When CH₂NH(a) → CH₂(a) + NH(a) on the ruthenium (101̄5) surface is calculated with rev-vdW-DF2 (remark: not checked against measurements), the energy of reaction with all species adsorbed separately is -0.40 eV. When the reaction Mo((CH3)3CN)2(N(CH3)2)2* → Mo(CH3C(CH2)(CH3)N)((CH3)3CN)(N(CH3)2)2* + H* on Mo(110) precovered with 4.6 NH per nm² (supercell area of 1.75 nm²) is calculated with harmonic transition-state theory on rev-vdW-DF2 (remark: this method missed its lab check on clean surfaces' barriers; may be too fast, as any rise to the separated fragments isn't counted), the base-10 logarithm of the forward reaction rate constant in s⁻¹ at 200 °C is 6.3, the base-10 logarithm of the forward reaction rate constant in s⁻¹ at 300 °C is 7.4, the base-10 logarithm of the forward reaction rate constant in s⁻¹ at 400 °C is 8.2 and the log₁₀ of the reaction probability per gas-surface collision at 300 °C, without blocking by the layer is 0.0.